formula	space group	case	measured	functional	remark	effective mass of electrons [m0]
ZrGeO4	P4/nbm	-	-	PBE+U+D3(BJ)-ATM	-	1.08
ordered In0.5Ga0.5AlO3	Cm	-1% [100] uniaxial strain	-	PBE	-	0.30
ordered In0.75Ga0.25Se	-	2D sheet	-	PBEsol	-	0.17
KNaLi2Se2	P4mm	-	-	PBE	-	0.26
LiNiO6Br	P312	-	-	PW91	-	1.50
ordered Sn0.5Ge0.5Se0.25Te0.75	-	2D sheet, strained +0.8% along both in-plane axes	-	rev-vdW-DF2	-	0.35
ordered Hf0.5Zr0.5S2	-	2D sheet, strained +1.5% along both in-plane axes	-	PBEsol	doubtful	0.50
SrCaZr2O6	P4/mmm	-	-	PBE	-	0.52
ordered GaSe0.5S0.5	P-6m2	-1.6% [1-100] uniaxial strain	-	PBE+D3(BJ)	-	0.16
ScInGa2O6	R3	-0.75% biaxial strain in the (0001) plane	-	PBEsol	-	0.29
Tl2CdTiTe4	I-42m	-	-	WC	-	0.40
MgPb4S3Se2	Cm	-	-	PBE	-	0.23
ordered Hf0.25Ti0.75O2	Pm	+1% (001) biaxial strain	-	PBE	-	1.42
LiPNF	R3m	at the lattice parameters of LiAsNF	-	PBE+D3(BJ)	-	0.53
strontium aluminum niobate	P4/mmm	+0.75% [100] uniaxial strain	-	r2SCAN	doubtful	0.43
Ga2AlAs3	Imm2	+1% (001) biaxial strain	-	PBEsol+D3(BJ)	-	0.06
matlockite (PbFCl)	-	+3% (001) biaxial strain	-	LDA	-	0.43
ZrSiC2	P63mc	-	-	PBEsol	-	0.21
silicon(IV) oxide	Fd-3m	-	SiO2 (amorphous): electron mass 0.5 m_e (film, tunnelling effective mass, thermally grown thin oxide, Fowler-Nordheim tunnelling)	GLLB-SC	-	0.63
SnS	-	sheet, -0.75% biaxial strain in its plane	-	PBEsol	doubtful	0.15
ordered Zr0.5Hf0.5SiO4	Imm2	-	-	r2SCAN	-	1.29
KMgSb	P4/nmm	-1.5% (110) biaxial strain	-	r2SCAN+D4	-	0.29
ordered GaP0.5As0.5	Cm	-	-	r2SCAN	-	0.08
ordered W0.5Mo0.5Se1.75Te0.25	P3m1	-	-	PBE	doubtful	0.82
Cd2SnSiO6	R3	on the lattice of Mg2SnSiO6	-	PBE	-	0.27
Na2Ba6BiAsO12	R-3	-	-	LDA	-	0.62
ordered SnS1.75Se0.25	R3m	-	-	PW91	-	0.38
gallium monotelluride	-	2D sheet	-	SCAN	-	0.27
Ruddlesden–Popper Sr3Ti2O7	I4/mmm	-2.4% [110] uniaxial strain	-	optB88-vdW	-	0.62
ordered Mg0.5Zn0.5O	C2/m	+3% (001) biaxial strain	-	PBEsol	-	0.25
In2Hf2O7	Fd-3m	under an applied pressure of 6 GPa	-	r2SCAN	-	0.24
Sc2Ge2O5	P-3m1	-	-	r2SCAN	-	0.61